Simulation summary

## SnSTe (space group P63mc), -1% uniaxial strain along [1-100]
rVV10 results
remark: without LO-TO splitting
top optical phonon: 249 cm-1

## rhombohedral K₂H₆SiO₆ (space group R-3, #148)
MACE-MPA-0 (machine-learned potential) results
lowest optical phonon at the zone centre (negative if imaginary): 91.35 cm⁻¹

## tetragonal Zn₂OS (space group I-42d, #122)
MACE-MPA-0 (machine-learned potential) results
volume: 15.8 Å³/atom

## tetragonal AgCuZnGeTe₄ (space group I-4, #82)
AM05 results
remark: doubtful: it includes the strain energy of another functional's geometry
energy of formation: -0.13 eV/atom

## tetragonal Ga₃P₂Sb (space group I-4m2, #119)
r2SCAN results
lattice constant a: 4.014 Å
lattice constant c: 17.03 Å
density: 4.756 g/cm³
mean distance to the nearest neighbour: 2.430 Å
shortest distance from Sb to its first shell of neighbours: 2.585 Å
longest distance from Sb to its first shell of neighbours: 2.585 Å

## rhombohedral NaRhSe₂ (space group R3m, #160)
mBEEF results
energy of formation: -0.79 eV/atom

## tetragonal Ru₄PtAl₅ (space group P4/mmm, #123)
MACE-MPA-0 (machine-learned potential) results
elastic constant C44: 107.1 GPa
Poisson's ratio (Hill average): 0.267
longitudinal speed of sound in a polycrystal: 6.264 km/s
transverse speed of sound in a polycrystal: 3.534 km/s
elastic Debye temperature: 488.8 K

## orthorhombic Y₃GaSe₂ (space group Immm, #71), ε_biax = +2% in the (001) plane
r2SCAN results
lowest optical phonon at the zone centre (negative if imaginary): 93.85 cm⁻¹

## trigonal CaCd₂Sb₂ (space group P-3m1, #164), pressurized to 2 GPa
HSE06 results
theoretical band gap: 0.86 eV

## monoclinic PbGe₃O₈ (space group P2/m, #10)
r2SCAN results
theoretical band gap: 0.96 eV

## tetragonal Y₃NiAg₂ (space group P4/mmm, #123)
HSE06 results
energy of formation: -0.34 eV/atom

## AuPd (space group P3m1)
LDA results
volume: 15.5 Å³/atom

## monoclinic SrBiS₂Cl (space group C2/m, #12)
HSE06 results
bulk modulus: 24 GPa

## trigonal Zr₂SSeTe₂ (space group P3m1, #156), uniaxial ε_[11-20] = +1.6%, ε_⊥ = 0
HSE06+D3(BJ) results
density of states within about 0.2 eV of the Fermi level: 0.167 states/eV per atom
energy relative to the unstrained cell: 2.248 meV/atom
uniaxial stress, positive in tension: 1.760 GPa

## ScZrRuCu (space group P4mm)
PBEsol results
bulk modulus: 133 GPa

## hexagonal Au₅Ag (space group P-62m, #189)
EAM (force field) results
volume: 16.9 Å³/atom